Computed values

Crystal, Symmetry, Case, Functional, Remark, Result
amorphous Al2O3 on amorphous In3GaZn2O8, -, Ga atom (bonded to 4 O at 1.78 to 1.92 Å; 2.6 Å from the defect's centre; 0.9 Å into the amorphous In3GaZn2O8 from the interface) at an O vacancy with added H (charge +3; 0.9 Å into the amorphous In3GaZn2O8 from the interface) in a stack, HSE06 ΔSCF, atoms' shifts narrowly missed their lab check; one small model of the interface; includes a wider rearrangement of the stack; atoms move off their sites; the passivant doesn't stay bonded at the defect, ΔEB(Ga 2p) referenced to the average line position inside the a-In3GaZn2O8 layer without the defect 0.49 eV
subsurface interstitial B under the Cu(100) surface, -, "1.7 B atoms/nm², most stable site 2.15 to 4.3 Å deep", rev-vdW-DF2, -, B z-coordinate relative to the top atoms of the clean slab (positive towards vacuum) -3.45 Å; d_min(B–Cu) 1.95 Å; net Bader charge of B -0.15 e
a free-standing (110) film of 6 cation layers cut from tetragonal (P42/nmc) Hf0.5Zr0.5O2, -, "indexed on a 3.6 × 3.6 × 5.2 Å cell, Hf and Zr in alternate planes, with 3 H2O taken up on each face per 26 Å² cell", r2SCAN+rVV10, not checked against measurements; the bare film is only metastable; some molecules are loosely bound and turn easily; sensitive to the arrangement of H, "ionization energy shift with respect to the bare film (referenced to the bulk band edge, average of both faces) -1.96 eV"
"tetragonal (P42/nmc) Hf0.5Zr0.5O2 with Ca on 3.12% of the cation sites, compensating vacancies on 1.56% of the O sites and uncompensated vacancies on 1.56% of the O sites", -, "stress-free, one quasi-random Zr16Hf15CaO62 cell", r2SCAN+rVV10, not checked against measurements, "polycrystalline bulk modulus in the Hill approximation 187 GPa; isotropic aggregate shear modulus, (GV + GR)/2 65 GPa"
glassy La2O3, -, "reaction La-O + H2 → La-H + H-O of one molecule with one La-O bond, bond selected as typical, La–O distance 2.41 Å, first shell of 7 O for the attacked La and 3 La for the leaving O, La–O–La angles involving the bond 104°, 122°", r2SCAN+rVV10, this method missed its lab check on reaction energies; a learned potential made the glass; other bonds change too; the search is unsure in glasses with a metal; the attacked bond doesn't fully break; includes a lasting rearrangement of the glass; the product is barely a minimum, "Gibbs energy of reaction ΔrG (25 °C, all partial pressures 1 bar) 1.39 eV; Gibbs energy of reaction ΔrG (400 °C, all partial pressures 1 bar) 1.88 eV; Gibbs energy of reaction ΔrG (900 °C, all partial pressures 1 bar) 2.54 eV"
the reaction SiH3CH3* → CH3* + SiH3* on Si-terminated TaSi2(10-12) precovered with 7.9 CH3O per nm², -, 1.53 nm² cell, RPBE//rev-vdW-DF2, "the layer has a lower arrangement that the search missed; the barrier may be too high, as the path starts above the reactants' lowest state; the surface itself rearranges; counts from the reactant's rearranged layer; the top may be too high, as its layer is in a higher form than the reactant's; the search may have missed a lower arrangement of the layer; may include a further rebuilding of the surface; the clean surface's value is doubtful; it binds differently on the clean surface", "transition-state energy relative to that on the clean surface, both referenced to the gas phase 4.10 eV"
glassy As2Se3, -, "reaction As-As + HF → As-F + H-As of one molecule with one As-As bond, representative 2.52 Å As–As bond, attacked As with 2 Se + 1 As neighbours, leaving As with 2 Se + 1 As at 93° and 106° to the bond", PBE0-D3(BJ) on r2SCAN+rVV10 geometries, not checked against measurements; a learned potential made the glass, energy of the pre-reaction complex relative to the gas-phase molecule and the bare glass 0.01 eV
N2H4* dissociation to NH2NH* + H* on CO/Mo(321) with 9.0 CO species/nm², -, supercell area of 1.11 nm², r2SCAN+rVV10//rev-vdW-DF2, the same calculation in rev-vdW-DF2 missed its lab check on clean surfaces' barriers; the layer has a lower arrangement that the search missed; counts from the reactant's rearranged layer; the search may have missed a lower arrangement of the layer, "transition-state energy relative to that on the clean surface, both referenced to the gas phase 0.22 eV"
Cu(P(CH3)3)(acac) adsorbed on Al-terminated θ-CuAl2(001) precovered with 10.9 Al per nm², -, "1.83 nm² cell, acac: acetylacetonate", rev-vdW-DF2, this method missed its lab check on clean surfaces; the surface itself rearranges; an adsorbed state may be short-lived; it may split as it lands, "adsorption energy, with more negative values meaning stronger binding -3.04 eV"
Ti5Si3, P63/mcm, "iron diffusing by the vacancy mechanism, substitutional on the Ti site, paired with a Ti vacancy, chemical potentials limited by the elemental phases or spontaneous vacancy formation, competing compounds neglected", RPBE on r2SCAN geometries, the same calculation in r2SCAN missed its lab check; a lower path may be missing; diffusion in real samples may be far faster, Q with thermal equilibrium vacancies (Ti-rich limit) 5.18 eV; Q with thermal equilibrium vacancies (Si-rich limit) 3.97 eV
Ge(111) surface with each topmost Ge atom bonded to one H atom, -, "etch step (*Ge)GeF3 + HF(g) + HF(g) → *GeH + GeF4(g) + HF(g) (HF breaking the last Ge-Ge back bond, with a second HF as the proton's relay; once the site has reacted with 2 HF), cell area 1.25 nm²", rev-vdW-DF2//r2SCAN+rVV10, r2SCAN+rVV10 missed its lab check on barriers; a better way to the gas may need less; other bonds change too; the product probably lies well above its usual form, "effective activation energy Ea,eff (largest rise from any state to any subsequent state, desorption included) 2.05 eV"
w-AlN, -, "Mg_Al–V_Al complex, charge -1, spin 3/2, about Cs symmetry, nucleus: N with 3 Al at 1.86 to 1.89 Å, 3.49 Å from the atom with the most spin, mean of 2 alike", r2SCAN on HSE06 geometries, in a test radical the isotropic part was over 25% off the all-electron value, isotropic hyperfine parameter A_iso of ¹⁴N 16.5 MHz; ¹⁴N anisotropic hyperfine constant b (A∥ = a + 2b) 11.3 MHz
rutile TiO2, -, "Hg_Ti, charge -1, spin 1/2, about Ci symmetry, nucleus: O with 3 Ti at 1.95 to 1.96 Å, 4.55 Å from the atom with the most spin, mean of 2 alike", HSE06, this charge is never the stable one, isotropic ¹⁷O hyperfine constant A_iso -2.65 MHz; anisotropic ¹⁷O hyperfine coupling constant b (A∥ = a + 2b) -0.88 MHz; electric quadrupole interaction constant eQV_zz/h of O-17 1.56 MHz; electric field gradient asymmetry parameter 0.55; spin density integrated over the atom's Voronoi cell 0.005 electrons; Np↑ − Np↓ in the atom's PAW sphere 0.003 electrons
single Mo adatom at a close-packed step on the Ta(110) surface, -, -, transition-state theory on r2SCAN+rVV10 with PBEsol's prefactor, this method missed its lab check on barriers; the program warned about an electronic state; the slab's magnetism may be an artefact, "downhill hop rate across the step edge, per path, 25 °C 6.2e-25 s⁻¹; downhill hop rate across the step edge, per path, 100 °C 1.4e-17 s⁻¹; downhill hop rate across the step edge, per path, 250 °C 3.6e-09 s⁻¹; downhill hop rate across the step edge, per path, 400 °C 0.00016 s⁻¹"
ZrO2, P21/c, "baddeleyite structure, axes a < b < c, β = 99°, in tension along [001], other stresses relaxed", r2SCAN, "past the peak, where the crystal may have given way", volumetric strain at a tensile strain of 8.4% 4.6 %
NbC, Fm-3m, interstitial Si, RPBE on r2SCAN geometries, not checked against measurements; the ideal crystal is unstable in this method, "dissolution energy of Si, referenced to bulk Si 5.95 eV"
WN, Pm-3m, Fe_W, r2SCAN, not checked against measurements, solution energy of Fe relative to bulk Fe and bulk W 1.72 eV
dissociation of cyclo[C(CH3)(SiCl2)CHCHCHCH]* into cyclo[C(CH3)(SiCl)CHCHCHCH]* and Cl* on Sc/Si-terminated ScSi(010) (c < a < b setting), -, -, RPBE//rev-vdW-DF2, the saddle is mainly another motion than the bond's breaking; further bonds break past the saddle; the top lies below the separated reactants or products, "ETS − EIS, with the adsorbed reactant as initial state 0.05 eV"
polar orthorhombic (Pca21) ZrO2 with Tb on 12.5% of the cation sites and compensating vacancies on 3.12% of the O sites, -, "stress-free, one quasi-random Zr28Tb4O62 cell", r2SCAN, not checked against measurements; a more distorted form of the stress-free polar phase is lower, average high-frequency dielectric constant ε∞ 4.85
monoclinic HfO2, -, "Nb_Hf–Si_Hf complex, net spin moment: 2 μB for charge -1, 1 μB for charge -2, metastable defect configuration for charge -2", HISS, the host also self-traps holes; such values missed their lab check, luminescence band width at 0 K for capture of a hole by the defect with charge -2 0.52 eV
pristine platinum (111) substrate, -, "surface Pt atom (bonded to 9 Pt, and to C of the adsorbate; 0.2 Å above the adsorbate-free surface's top heavy atom) beside the adsorbed product of the step AlMe2* → AlMe* + Me* (earlier: AlMe3 monomer dissociates at its bond to Me), coverage 0.94 × 10¹⁴ cm⁻²", PBEsol ΔSCF on r2SCAN+rVV10 geometries, "its lab check passed, but had no case like this; one Me had left the Al atom beforehand, which the equation doesn't show; the program warned about the relaxation's electronic state; the product may have lower forms", "Pt 4f7/2 binding energy (referenced to the Fermi level, calibrated to one measured line) 71.29 eV; Pt 4f7/2 binding energy shift relative to the substrate peak 0.23 eV"
Ge4Se3S, P-1, "Co_i, ordered alloy", HSE06, a lower state may be missing; a charge may not be stable; this method missed its lab check on levels, luminescence band width at room temperature for capture of a hole by the defect with charge 0 0.39 eV
BN, F-43m, "C_B, total spin moment of 1 μB in the 0 charge state and 0 μB in the -1 charge state", r2SCAN, "one charge is never the lowest (negative U); such barriers missed their lab check, and real ones can be far lower", classical electron capture barrier at charge 0 from the configuration coordinate diagram 0.19 eV
amorphous In-Ga-Zn oxide (In:Ga:Zn = 3:1:2), -, "O atom (bonded to 1 Ga and 2 Zn; 2.82 Å from the defect) at an O vacancy with one H 2.8 Å away (charge -1; as H on metal; the missing O was bonded to 2 In, 1 Ga and 1 Zn; the metals nearest to the vacant site are In at 1.5 Å, In at 2.1 Å, Zn at 2.2 Å, Ga at 2.2 Å and Ga at 3.4 Å)", r2SCAN, "such values missed their lab check; a learned potential made the glass; metals trap two of the electrons, and in HSE06 such forms are almost never as stable as charge +1", ¹⁷O quadrupolar coupling constant C_Q 5.01 MHz; quadrupolar asymmetry parameter ηQ 0.85